DFT results

At the PET-OMat-S+D3(BJ) (machine-learned potential) level, YTaCl8 (P2) shows an enthalpy of formation of -1.96 eV atom⁻¹. According to HSE06 hybrid DFT, an isolated sheet of BiSbTe<sub>3</sub> has an ionization potential (IP) of 5.40 eV.